Computed values

| compound | symmetry | system | method | remark | result |
|---|---|---|---|---|---|
| lone Co ad-atom on Al(111) | - | - | RPBE | the same calculation in r2SCAN+rVV10 missed its lab check on barriers; functionals disagree on its spin | minimum activation energy for surface diffusion by hopping 0.163 eV |
| a-InGaZnO4 | - | In atom (bonded to 6 O; 2.80 Å from the defect) at interstitial H (charge -1; as a hydroxyl; nearest metals Zn at 2.4 Å, Ga at 2.7 Å, In at 2.8 Å, In at 2.9 Å and Zn at 3.3 Å) | DFT-r2SCAN | not checked against measurements; a learned potential made the glass; metals trap two of the electrons, and in HSE06 such forms are almost never as stable as charge +1; includes a lasting rearrangement of the glass; without the cell's charged background, about 0.2 eV higher per unit of positive charge; with the core hole its sign may differ | ΔEB(In 1s, initial state) with respect to the pristine-film In average 0.30 eV; initial-state ΔBE(In 1s) vs. the same atom without the defect 0.00 eV |
| formation of [NbF5(OH)]⁻ and H2O from [NbOF4(H2O)]⁻ and HF in aqueous media | - | - | ωB97M-V/SMD//B3LYP-D4 with 12 explicit outer waters | not checked against measurements, and ωB97M-V/SMD's mean absolute error on binding constants is 1.8 log units | log K at 25 °C -1.5; standard-state reaction Gibbs free energy (25 °C) 8.8 kJ mol⁻¹ |
| the gas-phase ion-pair formation e⁻ + NbF5 → NbF4⁺ + F⁻ + e⁻ | - | - | ωB97M-V//ωB97X-D3(BJ) | not checked against measurements | thermochemical onset at 0 K 10.15 eV |
| silicon nitride wet-etch step in which H2O cleaves the Si-N bond of the model cluster Si(NH2)F2-N(SiH3)2 in aqueous solution | - | associative pathway in pure water, 3 extra explicit H2O | ωB97M-V/SMD//B3LYP-D4 | this method missed its lab check | relative Gibbs energy of intermediate 3 (adduct, 25 °C, separated reactants = 0) -9.0 kJ mol⁻¹; ΔG‡ of TS4 measured from the separated reactants at 25 °C (step with 3 H transfers) 29.4 kJ mol⁻¹; free energy ΔG of the fourth reaction intermediate referenced to infinitely separated reactants (adduct, 25 °C) -25.7 kJ mol⁻¹; relative Gibbs energy of transition state 5 (Si–N scission, 25 °C, separated reactants = 0) -19.5 kJ mol⁻¹; product-complex free energy at 25 °C, referenced to the free reactants -57.8 kJ mol⁻¹ |
| clean Cu(111) surface | - | surface Cu atom (bonded to H and 9 Cu, and to Ge of the adsorbate; 0.1 Å above the adsorbate-free surface's top heavy atom; one of 2 alike) beside reacted Ge2H6 (split into Ge2H5 (on Cu) and H (on Cu)), surface coverage 1.14 nm⁻² | r2SCAN+rVV10 | other products may be lower | bond distance R(Cu–H) 1.75 Å; shortest Cu–Cu bond length 2.48 Å; maximum bond distance r_max(Cu–Cu) 2.66 Å; r(Cu_surf–Ge_ads) 2.46 Å |
| amorphous In-Zn mixed oxide with a molar In-to-Zn ratio of 1:1 | - | In atom (neighbours O at 2.03, 2.11, 2.15, 2.27, 2.44 and 2.52 Å; nearest metal Zn at 3.27 Å; 2.04 Å from the defect) at an O vacancy (charge +2; the missing O was bonded to 3 In and 2 Zn; nearest metals In at 2.0 Å, In at 2.4 Å, Zn at 2.5 Å, Zn at 2.7 Å and In at 2.7 Å) | LAK ΔSCF on r2SCAN geometries | not checked against measurements; a learned potential made the glass; without the cell's charged background, about 0.2 eV higher per unit of positive charge | ΔBE(In 3d) relative to the In mean in the defect-free film 0.27 eV |
| MgO | Fm-3m | P on O's site, charge -1, no free-carrier scattering, 1e20 defects/cm³ | r2SCAN + T-matrix and Boltzmann transport | this method missed its lab check on dopants that give free carriers; the defect's scattering is probably a little low | mean phonon relaxation rate due to defect scattering at 2 THz 0.28 ns⁻¹; mean phonon relaxation rate due to defect scattering at 3 THz 2.0 ns⁻¹; mean phonon relaxation rate due to defect scattering at 4 THz 10 ns⁻¹; mean phonon relaxation rate due to defect scattering at 6 THz 320 ns⁻¹; mean phonon relaxation rate due to defect scattering at 8 THz 190 ns⁻¹; mean phonon relaxation rate due to defect scattering at 12 THz 260 ns⁻¹ |
| gas-phase reaction W(NEt2)5 → W(NEt2)4 + NEt2 | - | - | ωB97M-V//PBE0-D3(BJ) | not checked against measurements | bond dissociation energy at 298 K (as an enthalpy) 161.6 kJ mol⁻¹; ΔG_rxn at 298 K and 1 bar 87 kJ mol⁻¹; ΔG_rxn at 500 K and 1 bar 41 kJ mol⁻¹; ΔG_rxn at 700 K and 1 bar -4 kJ mol⁻¹ |
| gas-phase dissociation GaMeCl → GaMe + Cl | - | - | PBE0-D3(BJ)//ωB97X-D3(BJ) | not checked against measurements | bond dissociation energy at 0 K 3.02 eV |
| diamond cubic Si | Fd-3m | Pd on Si's site, charge +1, spin 1/2, about C3v symmetry, nucleus: Pd with 4 Si at 2.38 to 2.40 Å, part of the defect, 2.4 Å from the atom with the most spin | DFT-HSE06 | - | ∫(ρ↑ − ρ↓) dV over the atom's Voronoi cell 0.182 electrons; PAW-sphere p spin population of the atom 0.038 electrons; d-orbital spin population in the atom's PAW sphere 0.038 electrons |
| gaseous C2H6 | - | name: ethane | CCSD(T)//ωB97X-D3(BJ) | - | vertical ionization potential 12.71 eV; IE_ad 11.46 eV |
| gaseous Co(EtCp) | - | name: (ethylcyclopentadienyl)cobalt | r2SCAN-D4//ωB97X-D3(BJ) | not checked against measurements | vertical EA 0.97 eV; adiabatic EA 0.99 eV; vertical electron detachment energy of the anion 1.10 eV |
| a-Ga2O3 | - | O atom (neighbours Ga at 1.89 Å (which has 5 O), Ga at 1.90 Å (4 O), Ga at 1.93 Å (4 O); 3.84 Å from the defect) at an O vacancy (charge +2; the missing O was bonded to 3 Ga; nearest metals Ga at 1.7 Å, Ga at 2.0 Å, Ga at 2.0 Å, Ga at 3.0 Å and Ga at 3.5 Å) | LAK with a full core hole on r2SCAN geometries | such values missed their lab check; a learned potential made the glass; includes a lasting rearrangement of the glass | O K-edge onset energy relative to that of the same atom in the defect-free cell 0.34 eV; O K-edge absorption centroid shift relative to the same atom without the defect -0.47 eV |
| clean Pt(111) surface | - | one impact of a neutral 4 eV Xe atom, θi = 45° from the normal, impact parameters b1 = 0.70 Å and b2 = 1.57 Å (both top-layer Pt), Ts = 0 K, at F_max on the projectile | PBEsol on r2SCAN geometries | not checked against measurements; one trajectory, not a mean | potential energy V (zero for the slab at rest with the projectile far away) 1.31 eV |
| clean Ru(0001) surface | - | HfI4 adsorbed on a full inhibitor layer of butylphosphonic acid (bound by BuPO3H2 → PC4H10O3* + ½ H2; 5.7 per nm²), less one molecule per cell,, 1.57 nm² of surface per supercell | optB88-vdW//r2SCAN+rVV10 | not checked against measurements; the reference layer relaxed to a lower form | E_ads of the molecule (negative = bound) -0.67 eV |